AuAgSc2 (space group Fm-3m) was studied in PBE, where its lowest zone-center optical phonon frequency (negative if imaginary) equals 55.97 cm⁻¹. Mg2SiO4 (space group P-3m1) was studied in rigid-ion Morse (force field), where its lowest zone-center optical phonon frequency (negative if imaginary) equals 110.6 cm⁻¹. zinc-blende GaP (space group F-43m) (+2% uniaxial strain along [110]) was studied in PBEsol, where its lowest zone-center optical phonon frequency (negative if imaginary) equals 348.1 cm⁻¹. Within PBE, InAg (space group P-6m2) (+4.5% biaxial strain parallel to (0001)) is found to have a lowest zone-center optical phonon frequency (negative if imaginary) of 70.07 cm⁻¹. Within PBE, AlGaSc2N4 (space group R3m) (under 6 GPa) is found to have a lowest zone-center optical phonon frequency (negative if imaginary) of 117.6 cm⁻¹, a mean high-frequency relative permittivity of 9.023 and a n∞ (orientational average) of 3.004. Within rVV10, SnCuO2 (space group P4mm) is found to have a lowest zone-center optical phonon frequency (negative if imaginary) of 145.6 cm⁻¹. MnMgGe2N4 (space group Cm) was studied in MACE-MPA-0 (machine-learned potential) (remark: not the ground state), where its lowest zone-center optical phonon frequency (negative if imaginary) equals -166.6 cm⁻¹. TaPbTe3 (space group P63/mmc) was studied in PET-OMat-S (machine-learned potential), where its lowest zone-center optical phonon frequency (negative if imaginary) equals -70.50 cm⁻¹. Within LDA, TiZrGe2 (space group P4/mmm) is found to have a lowest zone-center optical phonon frequency (negative if imaginary) of 95.63 cm⁻¹. CuTi (space group R-3m) was studied in r2SCAN, where its lowest zone-center optical phonon frequency (negative if imaginary) equals 111.3 cm⁻¹. Al2PAs (space group R3m) was studied in PBE, where its lowest zone-center optical phonon frequency (negative if imaginary) equals 90.09 cm⁻¹. Within LDA, AlB2-type YB2 is found to have a lowest zone-center optical phonon frequency (negative if imaginary) of 360.9 cm⁻¹.